Simulation summary

When the reaction O-SiHCl2* + OH → O-SiCl2* + H2O (hydrogen abstraction by a radical; following O-H* + SiHCl3 → O-SiHCl2* + HCl; the grafted Si is bonded to one O of the surface) on α-cristobalite SiO₂(101) with a single-silanol density of 4.9 nm⁻² (computational cell spanning 1.63 nm^2) is calculated with rev-vdW-DF2//r²SCAN+rVV10 (remark: not checked against measurements; a higher saddle may lie on the way; depends by tenths of an eV on whether the radical is hydrogen-bonded; depends on whether the radical takes a hydrogen bond; the saddle covers only a later part of the step), the activation barrier from the start of the path is 0.93 eV and the transition-state energy relative to the separated reactants is -0.68 eV. When the band of the O-H stretch of OH bonded to two Hf (the higher in wavenumber of 2 such; one mode per cell) at the reacting site before the step O-H* + O-HfCl3* → (O)2HfCl2* + HCl (earlier: HfCl4 binds at O-H and loses Cl as HCl) on amorphous HfO2 with 6.7 OH per nm² (1.2 nm² cell) is calculated with PBEsol (remark: not checked against measurements; one small patch, and a learned potential made the glass), the out-of-plane IR intensity per cell is 20 km/mol. We ran r2SCAN on a nitrogen–hydrogen defect pair (N_C–Hᵢ) in 3C-SiC (3C polytype, charge 0, C2v symmetry, local vibrational mode: the highest of 4) and found that its change in harmonic wavenumber upon deuteration at the defect's H site is -453.7 1/cm and its harmonic H/D frequency ratio with the defect's H replaced by D is 1.379. We ran rev-vdW-DF2 on *HCOOH → *COOH + *H over Rh(100) (remark: not checked against measurements) and found that its ΔrE for separately adsorbed species is -0.78 eV. We ran rev-vdW-DF2 on a single F adatom on clean RuAl(110) and found that its closest Al separation at the diffusion saddle point (lowest-barrier hop) is 1.80 Å, its transition-state height above the clean surface's topmost atom, for the lowest-barrier hop is 1.54 Å, its Bader charge at the saddle point of the lowest-barrier hop is -0.87 e and its absolute value of the Hirshfeld-projected spin moment on the adatom, easiest-hop TS is 0.00 Bohr magnetons. When the reaction In-O + NH3 → In-NH2 + H-O of one molecule with one In-O bond in InGaZnO₄ (amorphous) (one In–O bond (2.09 Å, chosen for a low saddle-point energy), In under attack 5-fold coordinated by O, leaving O shared by 1 Zn and 2 In at 93° and 132° to the bond) is calculated with rev-vdW-DF2 on r²SCAN+rVV10 geometries (remark: barely checked against measurements; a learned potential made the glass; other bonds change too; probably about 0.2 eV too low, to judge by coupled cluster on molecules; the search is unsure in glasses with a metal; a higher saddle may lie on the way), the transition-state energy above the molecule's lowest state beside the bond is 0.58 eV. We ran detailed balance with unit sticking on optB88-vdW//rev-vdW-DF2 on Al(acac)Cl2 adsorbed on Al/Cu-terminated θ-CuAl2(101) (acac: acetylacetonate) (remark: the same calculation in rev-vdW-DF2 missed its lab check on binding energies; some starts fell apart, so it may be short-lived) and found that its log10 of the desorption rate constant in s⁻¹ at 200 °C is 6.4, its log10 of the desorption rate constant in s⁻¹ at 300 °C is 8.7 and its log10 of the desorption rate constant in s⁻¹ at 400 °C is 10.2. We ran r²SCAN molecular dynamics on one impact of a neutral 50 eV Ar atom on β-Si₃N₄(0001) with 6.0 Si–H bonds and 6.0 NH groups per nm² (perpendicular incidence, path 0.10 Å from H lying 0.6 Å above the top and 0.53 Å from N lying 0.2 Å below the top, slab temperature 0 K) (remark: not checked against measurements; one trajectory, not a mean) and found that its reflected Ar kinetic energy is 3.29 eV, its E_f/Ei of the scattered Ar is 6.6 %, its kinetic energy of the H ejected from the front is 3.19 eV, its exit angle of the H ejected from the front (from the normal) is 13 degrees, its angle of reflection θr of Ar relative to the normal is 29 ° and its lab-frame scattering angle of reflected Ar w.r.t. its incident direction is 151 °. When a recoiling N atom in BN (space group F-43m) (bonded to 4 B, 184-atom cell at 0 K) is calculated with r²SCAN molecular dynamics (remark: not checked against measurements), the average displacement threshold energy for creating any lasting defect, over 6 random directions is 34.5 eV, the minimum Ed over 10 tried directions, any surviving damage is 28.4 eV, the mean displacement threshold energy for Frenkel pair creation, pair not necessarily involving the primary knock-on atom, averaged over 6 random recoil directions is 34.5 eV and the minimum threshold displacement energy, TDE, to create a Frenkel pair (struck atom or another) over 10 recoil directions is 28.4 eV. When SiHI₂/TaSi₂(10-12) (Si termination, CH₃O precoverage 7.9 nm⁻²) (periodic surface cell of 1.53 square nanometres) is calculated with rev-vdW-DF2 (remark: this method missed its lab check on clean surfaces; the surface itself rearranges; the layer rearranges into a lower form than its reference; the search may have missed a lower arrangement of the layer; may include a further rebuilding of the surface), the E_form (ref. HI(g), SiH₄(g), H₂(g)) is -1.45 eV. We ran ωB97X-D3(BJ) on the ligand-exchange pathway from TiF₄ + In(CH₃)₃ to Ti(CH₃)F₃ + In(CH₃)₂F in the gas phase and found that its molar activation entropy from infinitely separated reactants along the singlet reaction path at 1 bar and 298 K is -181.4 J/(mol K) and its zero-point vibrational energy contribution to the enthalpy of activation from separated reactants along the singlet path is 6.9 kJ/mol. When bond scission in SiBrI₂* yielding SiBrI* + I* on Si-terminated HfSi(210) (axes chosen so that b < c < a) is calculated with r²SCAN+rVV10//rev-vdW-DF2 (remark: not checked against measurements), the ΔrE for separately adsorbed species is -0.35 eV.